{"formula": "interstitial H near the interface of SiO2 on Si(111)", "case": "2.5 Å into the Si from interface 2, bonded to 2 Si at charge +1, bonded to 1 Si at charge -1", "xc": "HSE06", "remark": "one site in one model; shallow levels aren't counted", "stable charge with the Fermi level at the VBM of Si [e]": 1, "stable charge with the Fermi level at the CBM of Si [e]": -1}